thermal ALD of CuAl2 on Al/Cu-terminated θ-CuAl2(101) from Cu(hfac)(vtms), then AlH(CH3)2 (doses: 10 Pa for 2 s then 100 Pa for 10 s, with 5 s purges, hfac: hexafluoroacetylacetonate, vtms: vinyltrimethylsilane, SiC5H12) was studied in a mean-field microkinetic model on RPBE//rev-vdW-DF2 (worse than guessing on published processes) (remark: this model missed its lab check; the precursor already loosens a ligand as it lands; the model has no sink for the precursor's carbon, so any that stays limits growth; saturation is unsure, as dense layers rebuild the surface; the cycles deposit an excess of the co-reactant's metal, with solid C favoured; the co-reactant alone keeps depositing its own metal), where its net Al GPC at 200 °C equals 500 atoms/nm² and its net Cu GPC at 200 °C equals 0.018 atoms/nm².
gaseous HfCl(OEt) (name: chloro(ethoxo)hafnium) was studied in binary-encounter-Bethe (BEB) theory on G0W0 levels//ωB97X-D3(BJ) (remark: not checked against measurements; the spin-orbit correction may lower a closed shell slightly too much), where its kiz (Maxwellian, Te = 2 eV) equals 1.4e-15 m³/s, its kiz (Maxwellian, Te = 3 eV) equals 6.9e-15 m³/s, its kiz (Maxwellian, Te = 5 eV) equals 3.2e-14 m³/s and its kiz (Maxwellian, Te = 10 eV) equals 1.4e-13 m³/s.